Computed values

zinc germanate(110) surface (I-42d, No. 122), 12.6 Å slab | PBE+D3(BJ) | E_vac − E_VBM: 7.47 eV
SiO2, (001) film, about 9 Å thick, with Se for the outermost O | r2SCAN meta-GGA | E_vac − E_VBM: 6.79 eV
WS3 (P4/ncc), sheet, 1 layer | SCAN | E_vac − E_VBM: 6.04 eV
ordered SnTe0.25S0.75Se (P3m1, No. 156), nanosheet, thickness 1 layer | revPBE+D3(BJ) | E_vac − E_VBM: 5.91 eV
orthorhombic barium iodide(010) surface, 10.9 Å slab | HSE06@PBE | E_vac − E_VBM: 7.32 eV
ordered Hf0.5Ti0.5O2(010) surface (Pc, No. 7), 9.9 Å slab | GGA-PBEsol | E_vac − E_VBM: 7.30 eV
Hg2ZnTe3 (Imm2), (010) surface, 20.6 Å film | PBE+D3 | E_vac − E_VBM: 4.93 eV
GeO2, (101) film, about 7 Å thick | LAK | E_vac − E_VBM: 7.92 eV